DFT results

## hafnon (HfSiO4), titanium-lanthanum pair (Ti_Hf–La_Hf)
HSE results
association energy (isolated defects minus complex) for Fermi level at the valence band maximum: 0.46 eV
association energy (isolated defects minus complex) for Fermi level in the middle of the gap: 0.08 eV
association energy (isolated defects minus complex) for Fermi level at the conduction band minimum: -0.47 eV
association energy (isolated defects minus complex) for neutral defects: 0.49 eV

## ferroelectric orthorhombic HfO2, titanium-fluorine pair (Ti_Hf–F_O)
PBE0 results
association energy (isolated defects minus complex) for F_O• + Ti_Hf• → (F_O-Ti_Hf)••: 0.18 eV
association energy (isolated defects minus complex) for F_O• + Ti_Hf× → (F_O-Ti_Hf)•: 0.18 eV
association energy (isolated defects minus complex) for F_O• + Ti_Hf′ → (F_O-Ti_Hf)×: 0.54 eV
association energy (isolated defects minus complex) for F_O• + Ti_Hf′′ → (F_O-Ti_Hf)′: 0.86 eV

## 4H-SiC, oxygen-fluorine pair (O_i–F_C)
HSE results
association energy (isolated defects minus complex) for Fermi level at the valence band maximum: 2.56 eV
association energy (isolated defects minus complex) for Fermi level in the middle of the gap: 5.16 eV
association energy (isolated defects minus complex) for Fermi level at the conduction band minimum: 3.77 eV
association energy (isolated defects minus complex) for neutral defects: 5.18 eV

## HfZrO4 (Pc), Al on Hf's site next to Al on Zr's site, an ordered alloy
r²SCAN results
association energy (isolated defects minus complex) for Al_Hf′ + Al_Zr′ → (Al_Hf-Al_Zr)′′: 0.18 eV

## zinc oxide (ZnO), sulfur-copper pair (S_O–Cu_Zn)
HSE results
remark: Cu_Zn–S_O(+4) may not be converged; Cu_Zn–S_O can rearrange into a lower defect; the host may rearrange around S_O(+2)
association energy (isolated defects minus complex) for Cu_Zn• + S_O•• + h⁺ → (Cu_Zn-S_O)••••: 1.21 eV

## rutile GeO2, silicon-gallium pair (Si_Ge–Ga_Ge)
HSE results
association energy (isolated defects minus complex) for Ga_Ge× + Si_Ge× + h⁺ → (Ga_Ge-Si_Ge)•: 0.19 eV
association energy (isolated defects minus complex) for Ga_Ge× + Si_Ge× → (Ga_Ge-Si_Ge)×: 0.16 eV
association energy (isolated defects minus complex) for Ga_Ge′ + Si_Ge× → (Ga_Ge-Si_Ge)′: 0.05 eV

## aluminum nitride (AlN), titanium-lithium pair (Ti_Al–Li_Al)
HSE results
association energy (isolated defects minus complex) for Fermi level at the valence band maximum: -0.10 eV
association energy (isolated defects minus complex) for Fermi level in the middle of the gap: 1.36 eV
association energy (isolated defects minus complex) for Fermi level at the conduction band minimum: -0.31 eV
association energy (isolated defects minus complex) for neutral defects: 3.34 eV

## β-Ga2O3 (C2/m), Ca on Ga's site next to interstitial Ga
PBE0 results
association energy (isolated defects minus complex) for Ca_Ga′ + Ga_i••• → (Ca_Ga-Ga_i)••: 1.61 eV
association energy (isolated defects minus complex) for Ca_Ga′ + Ga_i• → (Ca_Ga-Ga_i)×: 0.77 eV

## cuprite Cu2O, vacancy-zinc pair (V_Cu–Zn_Cu)
HSE results
association energy (isolated defects minus complex) for Fermi level in the middle of the gap: 1.52 eV
association energy (isolated defects minus complex) for Fermi level at the conduction band minimum: 0.86 eV

## Si, chlorine-bismuth pair (Cl_i–Bi_Si)
HSE results
remark: Bi_Si–Cl_i(+2) is lower with its parts further apart
association energy (isolated defects minus complex) for Fermi level at the valence band maximum: -0.46 eV
association energy (isolated defects minus complex) for Fermi level in the middle of the gap: -0.46 eV

## baddeleyite (ZrO2), oxygen divacancy (V_O–V_O)
HSE results
association energy (isolated defects minus complex) for V_O•• + V_O•• → (V_O-V_O)••••: -0.67 eV
association energy (isolated defects minus complex) for V_O• + V_O•• → (V_O-V_O)•••: -0.34 eV
association energy (isolated defects minus complex) for V_O• + V_O• → (V_O-V_O)••: -0.21 eV
association energy (isolated defects minus complex) for V_O× + V_O• → (V_O-V_O)•: 0.06 eV
association energy (isolated defects minus complex) for V_O× + V_O× → (V_O-V_O)×: 0.04 eV
association energy (isolated defects minus complex) for V_O′ + V_O× → (V_O-V_O)′: 0.26 eV

## theta-Al2O3, vacancy-hafnium pair (V_Al–Hf_Al)
r²SCAN results
remark: v_Al(-3) may not be converged
association energy (isolated defects minus complex) for Hf_Al• + V_Al′′′ → (Hf_Al-V_Al)′′: 1.66 eV

## h-BN (P63/mmc, No. 194), vacancy-beryllium pair (V_B–Be_B)
PBE0 results
remark: Be_B–v_B can rearrange into a lower defect; v_B can rearrange into a lower defect
association energy (isolated defects minus complex) for Be_B′ + V_B× → (Be_B-V_B)′: 1.19 eV
association energy (isolated defects minus complex) for Be_B′ + V_B′ → (Be_B-V_B)′′: -0.32 eV

## bixbyite In2O3 (Ia-3, No. 206), fluorine-zirconium pair (F_i–Zr_In)
HSE results
remark: F_i can rearrange into a lower defect
association energy (isolated defects minus complex) for Zr_In• + F_i× → (Zr_In-F_i)•: 0.48 eV
association energy (isolated defects minus complex) for Zr_In• + F_i′ → (Zr_In-F_i)×: 0.78 eV

## zinc-blende AlAs (F-43m), Be on Al's site next to C on As's site
HSE results
association energy (isolated defects minus complex) for Be_Al′ + C_As′ + h⁺ → (Be_Al-C_As)′: -0.35 eV
association energy (isolated defects minus complex) for Be_Al′ + C_As′ → (Be_Al-C_As)′′: -0.79 eV

## rutile SnO2 (P42/mnm, No. 136), niobium-indium pair (Nb_Sn–In_Sn)
PBE0 results
association energy (isolated defects minus complex) for In_Sn× + Nb_Sn• → (In_Sn-Nb_Sn)•: 0.39 eV
association energy (isolated defects minus complex) for In_Sn′ + Nb_Sn• → (In_Sn-Nb_Sn)×: 0.70 eV

## A-La2O3, hydrogen-zirconium pair (H_i–Zr_La)
HSE results
remark: a level of Zr_La(0) may be missing
association energy (isolated defects minus complex) for neutral defects: 3.45 eV

## gallium arsenide (GaAs), vacancy-selenium pair (V_As–Se_As)
HSE results
remark: the host may rearrange around Se_As–v_As(0); Se_As–v_As can rearrange into a lower defect; v_As can rearrange into a lower defect
association energy (isolated defects minus complex) for Se_As• + V_As′ → (Se_As-V_As)×: 0.53 eV

## cubic Sc2O3 (Ia-3), F on O's site next to Si on Sc's site
r²SCAN results
association energy (isolated defects minus complex) for F_O• + Si_Sc• → (F_O-Si_Sc)••: 0.18 eV
association energy (isolated defects minus complex) for F_O• + Si_Sc′ → (F_O-Si_Sc)×: 0.94 eV
association energy (isolated defects minus complex) for F_O′ + Si_Sc′ → (F_O-Si_Sc)′′: 1.00 eV

## α-quartz SiO2, magnesium-gallium pair (Mg_Si–Ga_Si)
PBE0 results
remark: Ga_Si–Mg_Si(-3) may not be converged
association energy (isolated defects minus complex) for Ga_Si′ + Mg_Si′′ → (Ga_Si-Mg_Si)′′′: -2.12 eV

## gallium antimonide (GaSb), vacancy-beryllium pair (V_Sb–Be_Ga)
r²SCAN results
remark: v_Sb can rearrange into a lower defect
association energy (isolated defects minus complex) for Be_Ga′ + V_Sb• → (Be_Ga-V_Sb)×: 0.41 eV

## β-Si3N4, silicon-phosphorus pair (Si_N–P_Si)
PBE0 results
remark: P_Si–Si_N(0) can rearrange into a lower defect; P_Si–Si_N can rearrange into a lower defect
association energy (isolated defects minus complex) for P_Si• + Si_N′ → (P_Si-Si_N)×: 2.83 eV

## InGaZnO4 (P2/m), W on In's site next to a vacancy of Ga, an ordered alloy
r²SCAN results
remark: W_In–v_Ga can rearrange into a lower defect; W_In(+3) may not be converged; v_Ga(-2) can rearrange into a lower defect; v_Ga can rearrange into a lower defect
association energy (isolated defects minus complex) for W_In••• + V_Ga′′ → (W_In-V_Ga)•: 2.43 eV